ZrSnSe$_4$ [P2/c] | vdW-DF2 | DOS near E$_F$ (about ±0.4 eV) 0.359 states/eV per atom
Zr$_4$C$_3$P [P6$_3$/mmc], neutral H interstitial defect (H$_{\mathrm{i}}$), 48-atom cell | vdW-DF3-opt2 | DOS near E$_F$ (about ±0.4 eV) 0.221 states/eV per atom
Ta$_2$IrAl$_3$ [P6$_3$/mmc] | r2SCAN meta-GGA | DOS near E$_F$ (about ±0.4 eV) 0.512 states/eV per atom
W2MoReS8 [Imm2], Sb substituting for W, 1 in 4 | r2SCAN meta-GGA (remark: doubtful: the average over energy may be far from the value at the Fermi level itself, and can even change the other way) | DOS near E$_F$ (about ±0.4 eV) 0.334 states/eV per atom
Mg$_2$Pd$_3$Cu$_3$ [Pmmm], Li atom occupying a Cu lattice site (LiCu) (next to 4 Cu, 4 Mg and 4 Pd), 1 in 12 | HSE03 | DOS near E$_F$ (about ±0.4 eV) 0.197 states/eV per atom
TiNb2 [I4/mmm] | MS0 | DOS near E$_F$ (about ±0.4 eV) 1.546 states/eV per atom
Ac$_4$CoCl$_5$ [C2/m] | MVS | DOS near E$_F$ (about ±0.4 eV) 0.370 states/eV per atom
HfTa$_3$V$_8$ [P3m1], neutral Ta-site vacancy (v$_{\mathrm{Ta}}$) (next to 1 Hf, 3 Ta and 12 V), 36-atom cell | HSE12s | DOS near E$_F$ (about ±0.4 eV) 0.871 states/eV per atom
Ti3Ir2NiAl3 [P-62m] | HSE06 hybrid DFT (remark: doubtful: the average over energy may be far from the value at the Fermi level itself, and can even change the other way) | DOS near E$_F$ (about ±0.4 eV) 0.156 states/eV per atom
La2PdSb2 [P63mc], neutral Pd interstitial, 40-atom cell | mBEEF | DOS near E$_F$ (about ±0.4 eV) 0.196 states/eV per atom
Mg3TiRh4 [P4/mmm], Au substituting for Rh, 1 in 16 | HSE06 hybrid DFT | DOS near E$_F$ (about ±0.4 eV) 0.260 states/eV per atom
MgZrSb$_2$ [P$\bar{3}$m1] | r2SCAN+SOC | DOS near E$_F$ (about ±0.4 eV) 0.313 states/eV per atom
Hf$_5$Ge$_3$ [P6$_3$/mcm] | optPBE-vdW | DOS near E$_F$ (about ±0.4 eV) 0.534 states/eV per atom
HfPt$_2$Si$_2$ [I4/mmm], neutral Si-site vacancy (VSi), 25-atom cell | MS1 | DOS near E$_F$ (about ±0.4 eV) 0.492 states/eV per atom
NiAlS$_2$ [I$\bar{4}$2d], neutral S-site vacancy (VS), 32-atom cell | DFT (PBEsol) | DOS near E$_F$ (about ±0.4 eV) 0.610 states/eV per atom | spin polarization near the Fermi level -54.44 % | net μ$_{spin}$ per cell 7.941 μB | max. atomic spin moment m$_s$ 0.914 μB
Y$_4$Au$_3$Zn [Pmm2], neutral Y antisite on the Au site (YAu) (site 2 of 3), 32-atom cell | r2SCAN meta-GGA | DOS near E$_F$ (about ±0.4 eV) 0.815 states/eV per atom
Hf$_3$TaSe$_8$ [P$\bar{3}$m1] | r2SCAN meta-GGA | DOS near E$_F$ (about ±0.4 eV) 0.235 states/eV per atom
CaCu3Ir4O12 [Im-3] | TM (remark: doubtful: the average over energy may be far from the value at the Fermi level itself, and can even change the other way) | DOS near E$_F$ (about ±0.4 eV) 0.679 states/eV per atom
Hf2Te3 [R-3], Se substituting for Te, 1 in 18 | HSE06 hybrid DFT | DOS near E$_F$ (about ±0.4 eV) 0.360 states/eV per atom
NpAu2Si2 [I4/mmm], neutral Si-on-Au antisite, 25-atom cell | PBEsol+D3(BJ)-ATM | DOS near E$_F$ (about ±0.4 eV) 1.481 states/eV per atom | spin polarization near the Fermi level 77.21 % | net μ$_{spin}$ per cell 20.92 μB | max. atomic spin moment m$_s$ 3.665 μB
L21 MnCo$_2$Al, Pt atom occupying a Co lattice site (PtCo), 1 in 16 | TM | DOS near E$_F$ (about ±0.4 eV) 0.533 states/eV per atom | spin polarization near the Fermi level 71.43 % | net μ$_{spin}$ per cell 33.02 μB | max. atomic spin moment m$_s$ 2.714 μB
Y$_6$Se$_2$S$_3$ [P$\bar{1}$], neutral Se antisite on the Y site (SeY) (next to 3 S and 3 Se), 33-atom cell | r2SCAN-L | DOS near E$_F$ (about ±0.4 eV) 0.577 states/eV per atom
L12 PtCu$_3$, Ga atom occupying a Pt lattice site (GaPt), 1 in 8 | HSE06 hybrid DFT | DOS near E$_F$ (about ±0.4 eV) 0.184 states/eV per atom
AgCu8 [I4/mmm], Mg substituting for Ag, 1 in 5 | mBEEF | DOS near E$_F$ (about ±0.4 eV) 0.280 states/eV per atom
CaMgFe6O10 [Amm2] | HLE17 | DOS near E$_F$ (about ±0.4 eV) 0.328 states/eV per atom | spin polarization near the Fermi level -99.69 % | max. atomic spin moment m$_s$ 3.923 μB
ordered Hf$_{0.75}$Zr$_{0.25}$Fe [P4/mmm], Os atom occupying a Fe lattice site (OsFe) (next to 4 Hf and 4 Zr), 1 in 16 | HSE06 hybrid DFT | DOS near E$_F$ (about ±0.4 eV) 0.136 states/eV per atom
ordered Sc$_{4.5}$In$_{1.5}$N [P$\bar{3}$m1] | DFT-LDA | DOS near E$_F$ (about ±0.4 eV) 0.809 states/eV per atom
La2Co3NiSi4 [P-4m2], neutral Ni-on-Co antisite (site 1 of 3), 30-atom cell | HSE06 hybrid DFT | DOS near E$_F$ (about ±0.4 eV) 0.372 states/eV per atom | spin polarization near the Fermi level 7.51 % | net μ$_{spin}$ per cell 12.48 μB | max. atomic spin moment m$_s$ 1.664 μB
Y$_2$Pd$_3$PtGe$_4$ [C222], In atom occupying a Pd lattice site (InPd) (5-fold site), 1 in 9 | DFT (PBEsol) | DOS near E$_F$ (about ±0.4 eV) 0.491 states/eV per atom
cubic Nb$_3$Sn, Pt atom occupying a Sn lattice site (PtSn), 1 in 8 | r2SCAN meta-GGA | DOS near E$_F$ (about ±0.4 eV) 1.029 states/eV per atom
CuAl2-type Ta$_2$Ni, Sn atom occupying a Ta lattice site (SnTa), 1 in 16 | DFT (PBEsol) | DOS near E$_F$ (about ±0.4 eV) 0.883 states/eV per atom
MgSc$_2$InN [P4/mmm] | HSE06 hybrid DFT | DOS near E$_F$ (about ±0.4 eV) 0.129 states/eV per atom